Computed values

At the r²SCAN level, the (210) face of HfCuSi (hafnium copper silicide) in Pnma shows a surface energy γ of 1.8 J m⁻². According to r²SCAN+rVV10, the (110) face of AgCd$_2$AlS$_4$ (silver cadmium aluminum sulfide) in I$\bar{4}$2m has a surface energy γ of 0.7 J m⁻². At the r²SCAN+rVV10 level, the (041) surface of Bi2TeSe5 in Cmcm shows a surface energy γ of 0.2 J m⁻². At the r²SCAN level, the (102) face of KNbN$_2$ (potassium niobium nitride) in Pbca shows a surface energy γ of 1.4 J m⁻². At the r²SCAN level, the (100) face of Y$_2$PtGe (yttrium platinum germanide) in P2$_1$/m shows a surface energy γ of 1.0 J m⁻². According to r²SCAN, the (120) surface of ZnGa2GeN4 in Pmn21 has a surface energy γ of 1.8 J m⁻². At the r²SCAN+rVV10 level, the (001) face of InSn$_2$Bi intermetallic in I$\bar{4}$2d (remark: perhaps lowered by a distortion) shows a surface energy γ of 0.5 J m⁻². At the r²SCAN level, the (101) face of Sc$_3$TaRu$_4$ intermetallic in I4/mmm shows a surface energy γ of 2.5 J m⁻².